First-principles data

[MACE-MPA-0 (machine-learned potential)] Mn3FePdNi3 (space group P4mm) (remark: doubtful: it relaxed to a cell whose proportions differ from the given one's by over 8%): lowest optical phonon at the zone centre (negative if imaginary) = 85.38 cm⁻¹
[DFT (PBEsol)] Al2As2ORb2 (space group C2/m, #12): lowest optical phonon at the zone centre (negative if imaginary) = 59.51 cm⁻¹, onset of strong absorption (10 per μm) = 2.762 eV, reflectance at 589 nm = 25.13 %, refractive index at 589 nm = 3.004, extinction coefficient at 589 nm = 0.135, refractive index at 193 nm = 1.595
[PET-OMat-S (machine-learned potential)] Ga4B3N6Sb (space group R3m): lowest optical phonon at the zone centre (negative if imaginary) = 40.72 cm⁻¹
[DFT (PBEsol)] Ni2SbAsO8 (space group Imm2): lowest optical phonon at the zone centre (negative if imaginary) = 71.79 cm⁻¹
[HSE06 hybrid DFT] LuOSi (space group R-3m, #166): lowest optical phonon at the zone centre (negative if imaginary) = 95.51 cm⁻¹
[MACE-MPA-0 (machine-learned potential)] C2CrN2W3 (space group P-6m2, #187): lowest optical phonon at the zone centre (negative if imaginary) = 76.75 cm⁻¹
[PET-MAD-S 1.6 (machine-learned potential)] AsLa3S (space group P21/m, #11): lowest optical phonon at the zone centre (negative if imaginary) = 67.48 cm⁻¹
[PET-OMat-S (machine-learned potential)] CP2Ru2Sr2 (space group C2/m, #12): lowest optical phonon at the zone centre (negative if imaginary) = 99.07 cm⁻¹
[PET-MAD-S 1.6 (machine-learned potential)] Sr2RuAgZn6 (space group C2/m): lowest optical phonon at the zone centre (negative if imaginary) = 20.75 cm⁻¹
[DFT (PBEsol)] ZrSn2O6 (space group P-31m): lowest optical phonon at the zone centre (negative if imaginary) = 99.91 cm⁻¹, mean electronic relative permittivity = 4.751, long-wavelength refractive index (mean over directions) = 2.180, birefringence (extraordinary less ordinary index) = -0.050
[MACE-MPA-0 (machine-learned potential)] Co4InSbSn2 (space group I4/mmm, #139): lowest optical phonon at the zone centre (negative if imaginary) = -135.7 cm⁻¹
[PET-OMat-S+D3(BJ) (machine-learned potential)] Zn4SnTe4Se (space group Cm): lowest optical phonon at the zone centre (negative if imaginary) = 26.58 cm⁻¹
[DFT (PBEsol)] BaBiCa (space group P4/nmm, #129): lowest optical phonon at the zone centre (negative if imaginary) = 37.44 cm⁻¹
[PET-OMAD-S (machine-learned potential)] AsP3S4Sc8 (space group R-3m, #166): lowest optical phonon at the zone centre (negative if imaginary) = 123.6 cm⁻¹
[DFT (PBEsol)] AlH3 (space group R-3c, #167), under 15 GPa pressure: lowest optical phonon at the zone centre (negative if imaginary) = 291.1 cm⁻¹, mean electronic relative permittivity = 6.003, long-wavelength refractive index (mean over directions) = 2.450, birefringence (extraordinary less ordinary index) = -0.043
[PET-OMat-S (machine-learned potential)] Ga3MgMn4 (space group R-3m, #166): lowest optical phonon at the zone centre (negative if imaginary) = 76.36 cm⁻¹
[DFT-LDA] As2Co5Y2 (space group P4/mmm, #123): lowest optical phonon at the zone centre (negative if imaginary) = 88.20 cm⁻¹
[BEEF-vdW] CoCuAl2 (space group P4/mmm), on the lattice of RuCuAl2: lowest optical phonon at the zone centre (negative if imaginary) = 132.2 cm⁻¹
[r2SCAN+D3(BJ)] C16H6N4O4 (space group P21), at 4.5 GPa: lowest optical phonon at the zone centre (negative if imaginary) = 44.47 cm⁻¹
[PET-OMat-S (machine-learned potential)] AsB4P3 (space group I-42m, #121): lowest optical phonon at the zone centre (negative if imaginary) = 255.7 cm⁻¹
[SevenNet-0 (machine-learned potential)] Cu2CdSnO4 (space group Imm2) (remark: not the ground state): lowest optical phonon at the zone centre (negative if imaginary) = 30.48 cm⁻¹
[SevenNet-l3i5 (machine-learned potential)] Au4Al4TeSe7 (space group Pm): lowest optical phonon at the zone centre (negative if imaginary) = 31.65 cm⁻¹
[DFT (PBEsol)] IInO6Pb (space group P312, #149): lowest optical phonon at the zone centre (negative if imaginary) = 74.70 cm⁻¹, mean electronic relative permittivity = 4.817, long-wavelength refractive index (mean over directions) = 2.195
[PET-OMat-S (machine-learned potential)] Co3Lu2NiSi4 (space group C222, #21): lowest optical phonon at the zone centre (negative if imaginary) = 88.18 cm⁻¹